Relaxed structures from a DFT study of the etch step (*Ge)GeHCl2 → *GeCl + GeHCl(g) (GeHCl leaving) on Ge(111), with one H on each top Ge atom

They can include metastable forms, forms that only their symmetry keeps from distorting, and reference structures, such as a clean host or a free molecule. Many lattices were held, and may come from another functional. Learned potentials proposed many of the starting structures, and made any amorphous part.

A slab (2 Cl, 55 Ge and 18 H atoms), relaxed in r2SCAN+rVV10 with the first 27 atoms held:
75
Lattice="11.9997 0 0 -5.9999 10.3921 0 0 0 27.5" pbc="T T F"
H 0 0 6
H 4 0 6
H 8 0 6
H -2 3.464 6
H 2 3.464 6
H 6 3.464 6
H -4 6.928 6
H 0 6.928 6
H 4 6.928 6
Ge 0 0 7.541
Ge 4 0 7.541
Ge 8 0 7.541
Ge -2 3.464 7.541
Ge 2 3.464 7.541
Ge 6 3.464 7.541
Ge -4 6.928 7.541
Ge 0 6.928 7.541
Ge 4 6.928 7.541
Ge 0 2.309 8.358
Ge 4 2.309 8.358
Ge 8 2.309 8.358
Ge -2 5.773 8.358
Ge 2 5.773 8.358
Ge 6 5.773 8.358
Ge -4 9.237 8.358
Ge 0 9.237 8.358
Ge 4 9.237 8.358
Ge 0.002 2.309 10.791
Ge 4 2.304 10.781
Ge 8.004 2.31 10.794
Ge -1.999 5.775 10.793
Ge 1.999 5.783 10.8
Ge 6.007 5.774 10.796
Ge -3.994 9.241 10.793
Ge 0.005 9.236 10.801
Ge 3.995 9.239 10.807
Ge 2.003 1.156 11.608
Ge 6 1.157 11.597
Ge 10.006 1.157 11.619
Ge 0.002 4.617 11.605
Ge 4.002 4.613 11.585
Ge 8.007 4.617 11.616
Ge -1.997 8.082 11.614
Ge 6.004 8.086 11.614
Ge 2.004 8.084 11.663
Ge 2.007 1.153 14.047
Ge 5.991 1.153 14.029
Ge -0.001 4.618 14.043
Ge 4 4.57 14.021
Ge 10.002 1.159 14.061
Ge 8.004 4.616 14.059
Ge -1.998 8.084 14.056
Ge 1.955 8.111 14.145
Ge 6.04 8.109 14.069
Ge 4.014 6.904 14.712
Ge 4.004 -0.001 14.843
Ge 1.992 3.459 14.84
Ge 6.007 3.451 14.834
Ge 0.009 0.023 14.86
Ge 7.99 0.053 14.868
Ge -1.992 3.465 14.85
Ge -3.985 6.919 14.86
Ge -0.032 6.902 14.88
H 0.057 0.037 16.403
H 4.017 0.007 16.391
H 7.933 0.165 16.401
H 5.986 3.438 16.381
H -1.983 3.469 16.399
H 2.014 3.463 16.387
H -3.981 6.923 16.408
H -0.08 6.857 16.42
Cl 4.173 6.559 16.968
Ge 3.691 8.833 18.016
Cl 1.497 8.45 18.262
H 4.078 8.137 19.388

A slab (2 Cl, 55 Ge and 18 H atoms), relaxed in r2SCAN+rVV10 with the first 27 atoms held:
75
Lattice="11.9997 0 0 -5.9999 10.3921 0 0 0 27.5" pbc="T T F"
H 0 0 6
H 4 0 6
H 8 0 6
H -2 3.464 6
H 2 3.464 6
H 6 3.464 6
H -4 6.928 6
H 0 6.928 6
H 4 6.928 6
Ge 0 0 7.541
Ge 4 0 7.541
Ge 8 0 7.541
Ge -2 3.464 7.541
Ge 2 3.464 7.541
Ge 6 3.464 7.541
Ge -4 6.928 7.541
Ge 0 6.928 7.541
Ge 4 6.928 7.541
Ge 0 2.309 8.358
Ge 4 2.309 8.358
Ge 8 2.309 8.358
Ge -2 5.773 8.358
Ge 2 5.773 8.358
Ge 6 5.773 8.358
Ge -4 9.237 8.358
Ge 0 9.237 8.358
Ge 4 9.237 8.358
Ge 0 2.31 10.793
Ge 4.004 2.303 10.798
Ge 7.994 2.305 10.803
Ge -1.998 5.772 10.793
Ge 2.002 5.766 10.788
Ge 6.004 5.771 10.794
Ge -3.996 9.24 10.792
Ge -0.008 9.247 10.797
Ge 4.003 9.242 10.794
Ge 1.999 1.156 11.615
Ge 10.001 1.157 11.62
Ge 0.003 4.618 11.611
Ge 4.004 4.614 11.606
Ge 8.005 4.616 11.616
Ge -1.999 8.079 11.612
Ge 1.997 8.08 11.581
Ge 6.005 8.083 11.604
Ge 6.001 1.155 11.659
Ge 1.982 8.054 14.018
Ge 6.028 8.095 14.049
Ge 2 1.157 14.057
Ge 5.967 1.169 14.127
Ge 10.024 1.174 14.071
Ge 0.007 4.619 14.051
Ge 4.007 4.586 14.051
Ge 8.003 4.619 14.057
Ge -2 8.08 14.052
Ge 4.012 6.921 14.756
Ge 2.009 10.377 14.754
Ge 0.008 0 14.86
Ge -1.992 3.483 14.858
Ge 2 3.462 14.858
Ge 6.015 3.486 14.888
Ge -3.991 6.922 14.854
Ge -0.006 6.923 14.851
Ge -2.028 10.372 14.875
H 2.044 10.161 16.344
H -1.966 3.497 16.402
H 2.007 3.459 16.404
H 6.003 3.533 16.429
H -3.989 6.929 16.401
H 0.022 6.935 16.397
H -2.08 10.339 16.415
H -5.99 10.384 16.408
Cl 3.984 6.959 16.948
Ge 8.251 0.943 17.823
Cl 6.036 1.039 18.107
H 2.384 9.883 18.462

A slab (2 Cl, 55 Ge and 18 H atoms), relaxed in r2SCAN+rVV10 with the first 27 atoms held:
75
Lattice="11.9997 0 0 -5.9999 10.3921 0 0 0 27.5" pbc="T T F"
H 0 0 6
H 4 0 6
H 8 0 6
H -2 3.464 6
H 2 3.464 6
H 6 3.464 6
H -4 6.928 6
H 0 6.928 6
H 4 6.928 6
Ge 0 0 7.541
Ge 4 0 7.541
Ge 8 0 7.541
Ge -2 3.464 7.541
Ge 2 3.464 7.541
Ge 6 3.464 7.541
Ge -4 6.928 7.541
Ge 0 6.928 7.541
Ge 4 6.928 7.541
Ge 0 2.309 8.358
Ge 4 2.309 8.358
Ge 8 2.309 8.358
Ge -2 5.773 8.358
Ge 2 5.773 8.358
Ge 6 5.773 8.358
Ge -4 9.237 8.358
Ge 0 9.237 8.358
Ge 4 9.237 8.358
Ge 0 2.309 10.792
Ge 3.999 2.311 10.796
Ge 7.999 2.308 10.792
Ge -1.998 5.773 10.793
Ge 2.005 5.77 10.801
Ge 5.996 5.767 10.798
Ge -3.997 9.237 10.792
Ge 0.001 9.233 10.794
Ge 3.997 9.236 10.797
Ge 2.001 1.153 11.609
Ge 6 1.15 11.604
Ge 10.001 1.154 11.607
Ge 0.003 4.617 11.613
Ge 4.002 4.616 11.64
Ge 8.003 4.618 11.608
Ge -1.998 8.08 11.615
Ge 2.002 8.078 11.625
Ge 6.001 8.08 11.602
Ge 2.008 1.156 14.05
Ge 5.997 1.151 14.04
Ge 10.002 1.156 14.047
Ge 8.005 4.61 14.047
Ge 6.021 8.086 14.046
Ge 0.005 4.617 14.053
Ge 4.007 4.602 14.098
Ge -1.996 8.082 14.058
Ge 1.981 8.097 14.079
Ge 0.006 0.005 14.832
Ge 4.004 -0.001 14.845
Ge 8.001 0.02 14.845
Ge -1.992 3.462 14.839
Ge -3.989 6.915 14.842
Ge 4.005 6.938 14.816
Ge 6.023 3.446 14.853
Ge 1.993 3.456 14.861
Ge -0.006 6.917 14.861
H 4.008 0.009 16.393
H 7.999 0.053 16.389
H 1.968 3.422 16.405
H 6.068 3.403 16.396
H -1.992 3.467 16.387
H -3.992 6.914 16.393
H -0.019 6.907 16.407
H -5.995 10.389 16.383
Ge 4.148 7.008 17.253
H 5.368 7.685 17.887
Cl 4.121 5.002 18.073
Cl 2.439 8.008 18.128

A slab (2 Cl, 55 Ge and 18 H atoms), relaxed in r2SCAN+rVV10 with the first 27 atoms held:
75
Lattice="11.9997 0 0 -5.9999 10.3921 0 0 0 27.5" pbc="T T F"
H 0 0 6
H 4 0 6
H 8 0 6
H -2 3.464 6
H 2 3.464 6
H 6 3.464 6
H -4 6.928 6
H 0 6.928 6
H 4 6.928 6
Ge 0 0 7.541
Ge 4 0 7.541
Ge 8 0 7.541
Ge -2 3.464 7.541
Ge 2 3.464 7.541
Ge 6 3.464 7.541
Ge -4 6.928 7.541
Ge 0 6.928 7.541
Ge 4 6.928 7.541
Ge 0 2.309 8.358
Ge 4 2.309 8.358
Ge 8 2.309 8.358
Ge -2 5.773 8.358
Ge 2 5.773 8.358
Ge 6 5.773 8.358
Ge -4 9.237 8.358
Ge 0 9.237 8.358
Ge 4 9.237 8.358
Ge 0.003 2.308 10.792
Ge 4.003 2.297 10.783
Ge 8.006 2.307 10.794
Ge -1.995 5.774 10.794
Ge 2 5.781 10.799
Ge 6.009 5.773 10.793
Ge -3.992 9.238 10.795
Ge 0.007 9.232 10.801
Ge 3.997 9.237 10.804
Ge 2.005 1.154 11.611
Ge 6.005 1.153 11.602
Ge 10.008 1.154 11.618
Ge 0.005 4.615 11.609
Ge 4.005 4.61 11.579
Ge 8.009 4.616 11.612
Ge -1.994 8.08 11.618
Ge 6.005 8.084 11.612
Ge 2.007 8.082 11.66
Ge 6.002 1.154 14.037
Ge 0.007 4.618 14.048
Ge 4.01 4.57 14.014
Ge 2.015 1.157 14.052
Ge 10.007 1.155 14.061
Ge 8.01 4.615 14.055
Ge -1.992 8.084 14.06
Ge 1.966 8.108 14.134
Ge 6.047 8.107 14.066
Ge 4.021 6.904 14.709
Ge 4.012 0 14.848
Ge -1.987 3.463 14.847
Ge 2.003 3.464 14.845
Ge 6.016 3.455 14.839
Ge 0.015 0.02 14.86
Ge 8 0.043 14.872
Ge -3.979 6.917 14.859
Ge -0.019 6.905 14.88
H 0.047 0.021 16.405
H 4.019 0.006 16.396
H 7.956 0.119 16.408
H -1.984 3.47 16.395
H 2.03 3.475 16.392
H 5.994 3.451 16.386
H -3.979 6.919 16.406
H -0.055 6.866 16.421
Cl 4.141 6.559 16.96
Ge 3.686 8.806 18.107
Cl 1.48 8.459 18.314
H 4.045 7.996 19.424

A slab (2 Cl, 55 Ge and 18 H atoms), relaxed in r2SCAN+rVV10 with the first 27 atoms held:
75
Lattice="11.9997 0 0 -5.9999 10.3921 0 0 0 27.5" pbc="T T F"
H 0 0 6
H 4 0 6
H 8 0 6
H -2 3.464 6
H 2 3.464 6
H 6 3.464 6
H -4 6.928 6
H 0 6.928 6
H 4 6.928 6
Ge 0 0 7.541
Ge 4 0 7.541
Ge 8 0 7.541
Ge -2 3.464 7.541
Ge 2 3.464 7.541
Ge 6 3.464 7.541
Ge -4 6.928 7.541
Ge 0 6.928 7.541
Ge 4 6.928 7.541
Ge 0 2.309 8.358
Ge 4 2.309 8.358
Ge 8 2.309 8.358
Ge -2 5.773 8.358
Ge 2 5.773 8.358
Ge 6 5.773 8.358
Ge -4 9.237 8.358
Ge 0 9.237 8.358
Ge 4 9.237 8.358
Ge 0.005 2.306 10.789
Ge 4.004 2.304 10.801
Ge 7.992 2.309 10.801
Ge -1.997 5.777 10.792
Ge 1.996 5.769 10.789
Ge 6.002 5.775 10.793
Ge -3.993 9.24 10.794
Ge 4 9.237 10.794
Ge -0.008 9.252 10.801
Ge 2.002 1.154 11.619
Ge 10.001 1.156 11.602
Ge 0 4.612 11.602
Ge 4 4.619 11.601
Ge 8.005 4.622 11.606
Ge -1.996 8.082 11.625
Ge 1.993 8.083 11.595
Ge 6.005 8.085 11.606
Ge 6.002 1.159 11.666
Ge 10.028 1.169 14.043
Ge 0.003 4.614 14.038
Ge 3.996 4.599 14.043
Ge 8.006 4.629 14.043
Ge 1.973 8.069 14.041
Ge 2.01 1.156 14.061
Ge 5.977 1.189 14.139
Ge -1.993 8.091 14.072
Ge 6.03 8.101 14.051
Ge 8.013 0 14.78
Ge -1.998 3.473 14.839
Ge 1.996 3.464 14.848
Ge 4.007 6.933 14.751
Ge 0.011 0.007 14.858
Ge 6.011 3.516 14.874
Ge -3.987 6.927 14.855
Ge -0.009 6.905 14.858
Ge -2.011 10.387 14.897
H -0.002 0.002 16.405
H 8.363 0.012 16.411
H -1.994 3.463 16.387
H 2.001 3.471 16.394
H 6.01 3.604 16.41
H 0.007 6.82 16.4
H -3.994 6.923 16.401
H -2.082 10.38 16.437
H 0.327 9.221 16.643
Cl 3.956 6.985 16.95
Ge 1.334 9.785 17.756
Cl 6.183 1.289 18.027

A slab (2 Cl, 55 Ge and 18 H atoms), relaxed in r2SCAN+rVV10 with the first 27 atoms held:
75
Lattice="11.9997 0 0 -5.9999 10.3921 0 0 0 27.5" pbc="T T F"
H 0 0 6
H 4 0 6
H 8 0 6
H -2 3.464 6
H 2 3.464 6
H 6 3.464 6
H -4 6.928 6
H 0 6.928 6
H 4 6.928 6
Ge 0 0 7.541
Ge 4 0 7.541
Ge 8 0 7.541
Ge -2 3.464 7.541
Ge 2 3.464 7.541
Ge 6 3.464 7.541
Ge -4 6.928 7.541
Ge 0 6.928 7.541
Ge 4 6.928 7.541
Ge 0 2.309 8.358
Ge 4 2.309 8.358
Ge 8 2.309 8.358
Ge -2 5.773 8.358
Ge 2 5.773 8.358
Ge 6 5.773 8.358
Ge -4 9.237 8.358
Ge 0 9.237 8.358
Ge 4 9.237 8.358
Ge -0.003 2.31 10.793
Ge 4.003 2.303 10.799
Ge 7.992 2.306 10.804
Ge -1.999 5.772 10.792
Ge 2.004 5.768 10.787
Ge 6.003 5.773 10.794
Ge -3.997 9.241 10.792
Ge -0.009 9.249 10.797
Ge 4.003 9.244 10.795
Ge 1.996 1.157 11.613
Ge 9.999 1.159 11.625
Ge 0.005 4.619 11.604
Ge 4.004 4.615 11.607
Ge 8.004 4.617 11.616
Ge -2 8.079 11.61
Ge 1.997 8.083 11.58
Ge 6.003 8.084 11.606
Ge 5.999 1.156 11.66
Ge 0.014 4.624 14.041
Ge -2.002 8.081 14.049
Ge 1.982 8.06 14.018
Ge 1.997 1.159 14.055
Ge 5.964 1.17 14.128
Ge 10.023 1.18 14.079
Ge 4.009 4.588 14.052
Ge 8.004 4.622 14.059
Ge 6.026 8.097 14.051
Ge -0.006 6.925 14.847
Ge 4.01 6.923 14.757
Ge 2.006 10.383 14.764
Ge 0.007 0.001 14.865
Ge -1.983 3.495 14.854
Ge 2.001 3.464 14.856
Ge 6.015 3.487 14.891
Ge -3.992 6.925 14.855
Ge -2.032 10.372 14.87
H -1.947 3.524 16.396
H 2.004 3.462 16.402
H 5.999 3.53 16.431
H -3.987 6.932 16.402
H 0.02 6.931 16.393
H 2.033 10.123 16.35
H -2.092 10.335 16.41
H -5.986 10.385 16.412
Cl 3.974 6.956 16.951
Ge 8.166 1.107 17.666
Cl 5.987 0.946 18.11
H 2.54 10.147 18.416
